| Crystal | Space group | System | Functional | Remark | Result |
|---|---|---|---|---|---|
| Zn2AuCa | P21/m, no. 11 | - | AM05 | - | near-Fermi-level density of states (DOS, window half-width ≈ 0.4 eV) 0.479 states/eV per atom |
| ZnAu2Pt | P4mm, no. 99 | - | DFT-r2SCAN | - | lattice parameter a 2.891 Å; c 7.609 Å |
| Al2GaBP4 | Amm2, no. 38 | substitutional Pb on the Al site, on 1 of 8 sublattice sites | DFT-r2SCAN | - | ΔE_sub 3.0 eV |
| AlCuPt2 | P4/mmm, no. 123 | substitutional Zn on the Al site, on 1 of 8 sublattice sites | vdW-DF2 | doubtful: it includes the strain energy of another functional's geometry | ΔE_sub 1.2 eV |
| AlAg2BaSe4 (0 1 0) surface | I222, no. 23 | 10.7 Å thick | DFT-r2SCAN | - | ⟨d_NN⟩ 2.546 Å; z_max − z_min of the slab's atomic positions 10.04 Å; separation of the closest pair of atoms 2.370 Å |
| PdZrSb (0 0 1) surface | Pnma, no. 62 | 7.9 Å thick | DFT-HSE06 | - | work function 3.7 eV |
| In2SnTe | I-42d | neutral In-on-Sn antisite, 32-atom cell | r²SCAN+D3(BJ) | doubtful: the moment doesn't fit the electron count, so bands are partly filled on this k-mesh | total spin magnetic moment of the cell 0.750 Bohr magnetons; maximum local spin moment 0.079 Bohr magnetons |
| Ti3Pd5 | P4/mmm | Nb substituting for Ti (next to 9 Pd and 5 Ti), 1 in 12 | r²SCAN-L | - | near-Fermi-level density of states (DOS, window half-width ≈ 0.4 eV) 0.794 states/eV per atom |